First-principles data

Calculations on SrZrNSF (space group P4/nmm, No. 129) with AFQMC on cohesion (against r²SCAN) yield an AFQMC correction to the cohesive energy of 0.07 eV/atom.
With AFQMC on cohesion (against r²SCAN+rVV10), we obtain for BaInBi (space group P3m1, No. 156) an AFQMC correction to the cohesive energy of -0.19 eV/atom.
With AFQMC on cohesion (against r²SCAN), we obtain for LiBSe₂O₈ (space group P-4, No. 81) an AFQMC correction to the cohesive energy of -0.02 eV/atom.
Calculations on chalcopyrite ZnSnP2 (space group I-42d) with AFQMC on cohesion (against r²SCAN) yield an AFQMC correction to the cohesive energy of 0.07 eV/atom.
With AFQMC on cohesion (against r²SCAN), we obtain for Sc₄C₃ (space group I-43d, No. 220) an AFQMC correction to the cohesive energy of -0.16 eV/atom.
With AFQMC on cohesion (against r²SCAN), we obtain for Mg2ZnO3 (space group R3m) an AFQMC correction to the cohesive energy of -0.06 eV/atom.
With AFQMC on cohesion (against r²SCAN), we obtain for BeCN₂ (space group P6₃cm, No. 185) an AFQMC correction to the cohesive energy of -0.09 eV/atom.
With AFQMC on cohesion (against r²SCAN+rVV10), we obtain for Cd₄TeSeS₂ (space group I-42m, No. 121) an AFQMC correction to the cohesive energy of -0.12 eV/atom.
With AFQMC on cohesion (against r²SCAN+rVV10), we obtain for HgBeTe2 (space group I-42d) an AFQMC correction to the cohesive energy of -0.17 eV/atom.
With AFQMC on cohesion (against r²SCAN), we obtain for Na₂ZnBe₂O₄ (space group Cm, No. 8) an AFQMC correction to the cohesive energy of -0.06 eV/atom.
Calculations on chalcopyrite AgAlTe₂ with AFQMC on cohesion (against r²SCAN) yield an AFQMC correction to the cohesive energy of 0.07 eV/atom.
With AFQMC on cohesion (against r²SCAN), we obtain for Li₂BaI₄ (space group I422, No. 97) an AFQMC correction to the cohesive energy of 0.13 eV/atom.
Calculations on MoB₂O₆ (space group C2, No. 5) with AFQMC on cohesion (against r²SCAN) yield an AFQMC correction to the cohesive energy of -0.05 eV/atom.
With AFQMC on cohesion (against r²SCAN), we obtain for Mg₂SiO₄ (space group Cmc2₁, No. 36) an AFQMC correction to the cohesive energy of -0.03 eV/atom.
Calculations on chalcopyrite BeSiN₂ (space group I-42d, No. 122) with AFQMC on cohesion (against r²SCAN) yield an AFQMC correction to the cohesive energy of -0.01 eV/atom.
Calculations on CuBSeS (space group Cc, No. 9) with AFQMC on cohesion (against r²SCAN) yield an AFQMC correction to the cohesive energy of -0.01 eV/atom.